## CuTiSe2 (Pm)
optB86b-vdW results
net moment: 0.24 μB per atom